DFT results

| formula | space group | functional | remark | ΔH_mix relative to SnSiTe3 (P-31m) and PbSiTe3 (P-31m) [meV per atom] |
|---|---|---|---|---|
| trigonal SnPbSi2Te6 | P312, No. 149 | r2SCAN+rVV10 | doubtful: the cell and its end members may not have kept one structure | -16.57 |